Formula	Space group	Case	Method	Remark	Result
Sc3CoAl3Sn2	P-62m	on the lattice of Sc3CoAl3Ge2	DFT-r2SCAN	-	average DOS within approximately ±0.2 eV of the Fermi level 0.279 states/eV per atom
ScLa	P$\bar{6}$m2, no. 187	-	DFT (LDA)	-	average DOS within approximately ±0.2 eV of the Fermi level 1.884 states/eV per atom; ⟨v$_F$⟩ 2.249 10⁵ m/s
Ca$_2$HfZrSbP$_3$	Pm, no. 6	at 2 GPa	DFT (LDA)	-	average DOS within approximately ±0.2 eV of the Fermi level 0.193 states/eV per atom
ScRhNiCu	F$\bar{4}$3m, no. 216	-	HISS	-	average DOS within approximately ±0.2 eV of the Fermi level 0.225 states/eV per atom; ⟨v$_F$⟩ 8.157 10⁵ m/s
CaLaPdAg	F$\bar{4}$3m, no. 216	-	WC	-	average DOS within approximately ±0.2 eV of the Fermi level 0.665 states/eV per atom; ⟨v$_F$⟩ 5.142 10⁵ m/s
W$_7$Ru	C2/m, no. 12	-	HISS	-	average DOS within approximately ±0.2 eV of the Fermi level 0.463 states/eV per atom
TaTiMn$_4$	F$\bar{4}$3m, no. 216	-	AM05	-	average DOS within approximately ±0.2 eV of the Fermi level 1.450 states/eV per atom; spin polarisation of the electronic states near the Fermi level -1.74 %; maximum local spin moment 0.502 Bohr magnetons
Ir$_2$PdGe$_3$	P4/mmm, no. 123	-	r2SCAN+SOC	-	average DOS within approximately ±0.2 eV of the Fermi level 0.630 states/eV per atom
ZrNiGe	P4/nmm, no. 129	-	DFT-r2SCAN	-	average DOS within approximately ±0.2 eV of the Fermi level 0.487 states/eV per atom; direction-averaged Drude plasma frequency 2.751 eV; unscreened plasma energy in the basal plane 3.072 eV; ω$_p$ ∥ c 1.957 eV; product of resistivity and electron mean free path, averaged over directions 19.49 10⁻¹⁶ Ω m²; basal-plane ρλ 15.30 10⁻¹⁶ Ω m²
BaSrCa2Cu	P4/mmm	-	DFT-r2SCAN	-	average DOS within approximately ±0.2 eV of the Fermi level 0.960 states/eV per atom; direction-averaged Drude plasma frequency 2.656 eV; unscreened plasma energy in the basal plane 2.674 eV; ω$_p$ ∥ c 2.619 eV; product of resistivity and electron mean free path, averaged over directions 28.60 10⁻¹⁶ Ω m²; basal-plane ρλ 29.13 10⁻¹⁶ Ω m²
LaPtGe$_2$Sn	I4mm, no. 107	-	DFT-r2SCAN	-	average DOS within approximately ±0.2 eV of the Fermi level 0.269 states/eV per atom
NiAs-type AlAs	P63/mmc	+2% uniaxial strain along [0001], other dimensions held	WC	-	average DOS within approximately ±0.2 eV of the Fermi level 0.225 states/eV per atom; ⟨v$_F$⟩ 6.276 10⁵ m/s
ScTiAl$_4$	F$\bar{4}$3m, no. 216	-	MS1	-	average DOS within approximately ±0.2 eV of the Fermi level 0.466 states/eV per atom
Nb$_2$V$_2$GeSi	P4mm, no. 99	-	DFT (LDA)	-	average DOS within approximately ±0.2 eV of the Fermi level 0.506 states/eV per atom
TaSi	Pnma, no. 62	-	OFR2	-	average DOS within approximately ±0.2 eV of the Fermi level 0.505 states/eV per atom
C15 HfCr$_2$	-	-	AM05	-	average DOS within approximately ±0.2 eV of the Fermi level 0.573 states/eV per atom
AuAl$_6$Si$_2$	P$\bar{6}$2m, no. 189	-	DFT-PBEsol	doubtful	average DOS within approximately ±0.2 eV of the Fermi level 0.344 states/eV per atom
ZrNbSi	Ima2, no. 46	-	DFT-PBEsol	-	average DOS within approximately ±0.2 eV of the Fermi level 0.598 states/eV per atom; G$_H$ 111.0 GPa; modulus of elasticity (Hill average) 272.2 GPa; direction-averaged Drude plasma frequency 3.816 eV; product of resistivity and electron mean free path, averaged over directions 13.91 10⁻¹⁶ Ω m²; ν (Hill average) 0.226
titanium aluminide	Pm$\bar{3}$m, no. 221	lattice parameters set to FeAl values	GW (G0W0 from PBEsol)	-	average DOS within approximately ±0.2 eV of the Fermi level 0.697 states/eV per atom; ⟨v$_F$⟩ 3.781 10⁵ m/s
NiN	F-43m	-	DFT-PBEsol	-	average DOS within approximately ±0.2 eV of the Fermi level 0.883 states/eV per atom; ⟨v$_F$⟩ 4.940 10⁵ m/s
Fe3NiB2	Fmm2	-	DFT (LDA)	-	average DOS within approximately ±0.2 eV of the Fermi level 0.916 states/eV per atom; spin polarisation of the electronic states near the Fermi level -21.12 %; maximum local spin moment 1.901 Bohr magnetons
TaTiZnGa	I$\bar{4}$m2, no. 119	lattice parameters set to ZrTiZnGa values	HSE03+SOC	-	average DOS within approximately ±0.2 eV of the Fermi level 0.552 states/eV per atom; ⟨v$_F$⟩ 4.481 10⁵ m/s
V2PdCu	P4/mmm	on the lattice of V2NiCu	SG4	-	average DOS within approximately ±0.2 eV of the Fermi level 0.950 states/eV per atom; ⟨v$_F$⟩ 3.669 10⁵ m/s
Au$_2$AgAl	P4/mmm, no. 123	-	optB86b-vdW	-	average DOS within approximately ±0.2 eV of the Fermi level 0.268 states/eV per atom
Hf4CuZnN2	P-6m2	-	DFT-HSE06	doubtful: the k-mesh, or the interpolation on it, may be too coarse	average DOS within approximately ±0.2 eV of the Fermi level 0.414 states/eV per atom
Au$_6$LiAg	Cmmm, no. 65	+1.5% [010] uniaxial strain, lateral dimensions fixed	DFT-PBEsol	-	average DOS within approximately ±0.2 eV of the Fermi level 0.265 states/eV per atom; strain-induced change in total energy 1.927 meV per atom; σ (uniaxial, tension positive) 2.454 GPa
PdPt$_2$As$_2$	R$\bar{3}$m, no. 166	lattice parameters set to PdPt$_2$Sb$_2$ values	TPSS	-	average DOS within approximately ±0.2 eV of the Fermi level 0.447 states/eV per atom
Y$_2$HfAs$_3$	P$\bar{3}$m1, no. 164	lattice parameters set to Y$_2$HfP$_3$ values	DFT-PBEsol	-	average DOS within approximately ±0.2 eV of the Fermi level 0.263 states/eV per atom; direction-averaged Drude plasma frequency 4.178 eV; unscreened plasma energy in the basal plane 4.525 eV; ω$_p$ ∥ c 3.378 eV; product of resistivity and electron mean free path, averaged over directions 21.31 10⁻¹⁶ Ω m²; basal-plane ρλ 18.12 10⁻¹⁶ Ω m²
TaVMoP$_3$	Cm, no. 8	-	DFT-PBEsol	-	average DOS within approximately ±0.2 eV of the Fermi level 0.448 states/eV per atom; G$_H$ 132.4 GPa; modulus of elasticity (Hill average) 328.5 GPa; direction-averaged Drude plasma frequency 3.374 eV; product of resistivity and electron mean free path, averaged over directions 16.96 10⁻¹⁶ Ω m²; ν (Hill average) 0.241
Ti$_2$TaSn	Cmcm, no. 63	-	HISS	-	average DOS within approximately ±0.2 eV of the Fermi level 0.661 states/eV per atom
Sr$_2$NbO$_4$	I4/mmm, no. 139	at 5 GPa	DFT-HSE06	-	average DOS within approximately ±0.2 eV of the Fermi level 0.274 states/eV per atom
anti-NiAs-type niobium nitride	-	+1.5% [1$\bar{1}$00] uniaxial strain, lateral dimensions fixed	DFT-HSE06	-	average DOS within approximately ±0.2 eV of the Fermi level 0.132 states/eV per atom; strain-induced change in total energy 4.885 meV per atom; σ (uniaxial, tension positive) 9.730 GPa